Simulation summary

Crystal; Case; Method; Remark; Result
3C-SiC:Tl (F-43m, [Tl] = 1.5×10²¹ cm⁻³, 3.12% of C sites); periodic neutral impurities, r2SCAN lattice of the undoped host, spin-orbit coupling neglected; HSE06 on r2SCAN geometries; not checked against measurements; "VBM shift upon doping, with host-core alignment -0.284 eV; retained spectral weight at the valence band maximum (VBM) 81 %; Tl contribution to the valence band maximum 1.5 %; VBM spin splitting (minority − majority) 0.024 eV"
La-doped ZnO (P63mc, 1.39% of Zn sites substituted, 5.9×10²⁰ cm⁻³); periodic neutral impurities, r2SCAN lattice of the undoped host, spin-orbit coupling neglected; LAK on r2SCAN geometries; not checked against measurements; "VBM shift upon doping, with host-core alignment -0.007 eV; retained spectral weight at the valence band maximum (VBM) 95 %; La contribution to the valence band maximum 0.0 %; ΔE_CBM (doped minus undoped, host cores aligned) 0.033 eV; spectral weight retained by the conduction band edge 97 %; La character at the bottom of the conduction band 0.5 %"
In2O3 (Ia-3) with I on 4.17% of the O sites (1.9×10²¹ cm⁻³); periodic array of neutral dopants, at the undoped r2SCAN lattice, no spin-orbit coupling; TASK on r2SCAN geometries; not checked against measurements; "VBM shift upon doping, with host-core alignment -0.071 eV; retained spectral weight at the valence band maximum (VBM) 80 %; I contribution to the valence band maximum 1.8 %; ΔE_CBM (doped minus undoped, host cores aligned) -0.072 eV; spectral weight retained by the conduction band edge 91 %; I character at the bottom of the conduction band 2.6 %"
GaN (P63mc) with B on 6.25% of the Ga sites (2.7×10²¹ cm⁻³); periodic array of neutral dopants, at the undoped r2SCAN lattice, no spin-orbit coupling; LAK on r2SCAN geometries; not checked against measurements; "VBM shift upon doping, with host-core alignment 0.045 eV; retained spectral weight at the valence band maximum (VBM) 94 %; B contribution to the valence band maximum 0.1 %; ΔE_CBM (doped minus undoped, host cores aligned) -0.130 eV; spectral weight retained by the conduction band edge 94 %; B character at the bottom of the conduction band 3.6 %"